Computed values

monolayer PtTe2 on Mo(111); r²SCAN+rVV10 (remark: the sheet didn't stay whole); unrelaxed interfacial cleavage energy: 2.688 J/m^2; interfacial separation d$_{int}$: 1.826 Å; contact work function: 4.059 eV; vacuum level change (sheet-covered minus bare surface): 0.639 eV
monolayer tungsten diselenide/bismuth(0001) interface; r²SCAN+rVV10; unrelaxed interfacial cleavage energy: 0.274 J/m^2; interfacial separation d$_{int}$: 3.449 Å; contact work function: 4.011 eV; vacuum level change (sheet-covered minus bare surface): -0.079 eV